At the HSE06 (relaxed in HSE06) level, fluorine substituting for oxygen in amorphous indium gallium zinc oxide (In:Ga:Zn = 1:2:1) (O site originally coordinated by two Zn (1.87, 1.91 Å) and one In (1.99 Å), Fermi level at the CBM, referenced to ½F₂ and ½O₂) (remark: a learned potential made the glass; not checked against measurements; one site in one model; the ion has left its site, so it's more like an interstitial near a neutral vacancy; includes a lasting rearrangement of the glass) shows a defect formation energy, q = -1 of -0.23 eV.
According to scalar-relativistic MP2, an isolated pair of neutral Ne and Ba atoms (lowest electronic state found, head-on collision, by centre-of-mass energy) (remark: not checked against measurements) has a closest-approach distance at 1000 eV of 0.511 Å.